M'-yttrium tantalate [P2/c], +2.4% equibiaxial strain in (010)
functional: DFT (PBEsol)
strain energy: 13.75 meV/atom
mean biaxial stress (tension positive): 7.444 GPa

NbTi2Si2Ge [P2/m], +3% equibiaxial strain in (001)
functional: PET-MAD-S 1.6 (machine-learned potential)
strain energy: 18.69 meV/atom
mean biaxial stress (tension positive): 6.411 GPa